Computed values

Q: What does AM05 give for B2 LiMg?
A: The bulk modulus B is 27 GPa.

Q: What does PET-MAD-S 1.6 (machine-learned potential) give for ordered W0.5Mo0.5N (space group P3m1, no. 156)?
A: The bulk modulus B is 295 GPa.